Computed values

We ran HISS on Al$_{11}$Cu$_6$GaIr$_6$ (#1) (close pair) (remark: doubtful: it includes the strain energy of another functional's geometry) and found that its interaction energy of the pair (negative for attraction) is -0.176 eV.
When the neutral fluorine interstitial in B$_4$H$_{16}$LiY (#111) (44-atom cell) is calculated with r2SCAN+D3(BJ), the net spin moment of the cell is 0.999 μB and the largest spin moment on one atom is 0.052 μB.
We ran r2SCAN on the F$_6$SrZn$_2$ (010) surface (#12) (8.0 Å film) and found that its theoretical band gap is 5.20 eV.
We ran PET-OMat-S (machine-learned potential) on a tungsten dopant on a copper site in stannite-type CZGSe (1 in 8) and found that its substitution energy is 2.89 eV.
We ran rev-vdW-DF2 on the (001) facet of dicobalt germanide (Co$_2$Ge) (#129) (11.7 Å film) and found that its density of states within about 0.2 eV of the Fermi level is 1.136 states/eV per atom, its spin polarisation near the Fermi level is -63.52 % and its largest spin moment on one atom is 1.230 μB.
When Al substituting for Zn in Cu9Zn2Ge (P4/mmm) (1 in 8) is calculated with r2SCAN+D3(BJ)-ATM, the density of states within about 0.4 eV of the Fermi level is 0.273 states/eV per atom.
We ran HSE06 on the MgO$_4$SnZn$_2$ (010) surface (#8) (5.0 Å film) and found that its theoretical band gap is 2.98 eV.
We ran PBEsol on a neutral aluminum antisite on the hafnium site in AlAuHf (#157) (27-atom cell) and found that its density of states within about 0.4 eV of the Fermi level is 0.396 states/eV per atom.
We ran rSCAN on a bismuth dopant on a manganese site in Cl$_3$FrMn (#194) (1 in 6) and found that its net spin moment of the cell is 24 μB and its largest spin moment on one atom is 4.509 μB.
We ran r2SCAN on the AsCdPSr$_2$ (110) surface (#36) (12.6 Å film) and found that its ionization potential is 2.86 eV.
When the Al$_2$GaP$_3$ (110) surface (#20) (10.4 Å film) is calculated with r2SCAN, the electron affinity is 4.62 eV.
When the Co$_2$Sn$_4$Zn (10$\bar{1}$1) surface (#166) (7.2 Å film) is calculated with BLYP, the theoretical band gap is 0.00 eV.